Simulation summary

| Compound | Symmetry | System | Functional | Remark | Result |
|---|---|---|---|---|---|
| HfNiGe | F-43m | (110) surface, 10.2 Å film | DFT (r2SCAN) | - | E_surf 2.39 J m-2 |
| tetragonal TiPd9Te2 | #123 | neutral titanium-on-tellurium antisite defect, 24-atom simulation cell | r²SCAN+rVV10+SOC | - | density of states within about 0.4 eV of the Fermi energy 0.617 states/eV per atom |
| tetragonal RuCo2Al3 | #123 | - | DFT-PBEsol | - | volume per atom 12.0 A^3/atom |
| orthorhombic ordered Sn0.5Si2Ge1.5C(100) slab | #44 | d_slab = 7.0 Å | hybrid DFT (HSE06) | - | calculated minimum direct energy gap 0.937 eV |
| 4Hc-TaSe2 | - | germanium atom occupying a selenium lattice site (site 2 of 4), dopant: Ge, 12.5% | hybrid DFT (HSE06) | - | density of states within about 0.4 eV of the Fermi energy 0.505 states/eV per atom |
| monoclinic ordered LiTe0.5S1.5 | #14 | - | DFT-PBEsol | - | volume per atom 19.4 A^3/atom |
| monoclinic AgCrTiS4 | #10 | cadmium atom occupying a chromium lattice site, 1 in every 4 substituted | r²SCAN+rVV10 | doubtful: the moment doesn't fit the electron count, so bands are partly filled on this k-mesh | cell spin magnetic moment 8.406 Bohr magnetons; maximum atom-resolved spin moment 2.830 Bohr magnetons |
| Ba3NiN2O | P4/mmm | P substituting for N, 1 in 8 | B3LYP | doubtful: the cells may be in different spin or electronic states, so their differences needn't come from the stated change | calculated maximum bandgap in the neighbourhood of the Fermi energy 1.903 eV; calculated energy separation between the highest filled and lowest empty states 1.903 eV; cell spin magnetic moment 4 Bohr magnetons |
| rutile VO2 | P42/mnm | - | HSE03 | - | density of states within about 0.2 eV of the Fermi energy 0.038 states/eV per atom; spin polarization near the Fermi level 100 %; maximum atom-resolved spin moment 0.898 Bohr magnetons |
| orthorhombic Si3C(001) slab | #63 | d_slab = 5.0 Å | DFT (r2SCAN) | - | electron work function 4.84 eV |
| Rh2In2Sn | P4/mbm | (100) surface, 3.5 Å film | PBEsol+DMFT | - | max. long-lived d moment (PM state) 0.068 Bohr magnetons; maximum equal-time d-shell moment 1.136 Bohr magnetons; mass enhancement factor 1.091 |
| Ti2Ru | P4/mmm | neutral Ti vacancy (14-fold site), 24-atom cell | DFT (r2SCAN) | - | density of states within about 0.4 eV of the Fermi energy 0.825 states/eV per atom |
| tetragonal Sn3Te | #123 | lead atom occupying a tin lattice site (next to 4 Sn and 2 Te), 1 in every 24 substituted | DFT (LDA) | - | density of states within about 0.4 eV of the Fermi energy 0.451 states/eV per atom |
| monoclinic NbW3Mo6(010) slab | #11 | d_slab = 8.9 Å | rev-vdW-DF2 | - | density of states within about 0.2 eV of the Fermi energy 0.767 states/eV per atom |
| rhombohedral CsEuS2 | #166 | - | SCAN+rVV10 | - | calculated energy band gap 0.00 eV |
| tetragonal WRh2 | #141 | - | DFT (LDA) | doubtful: it includes the strain energy of another functional's geometry | ΔHf -0.19 eV atom⁻¹ |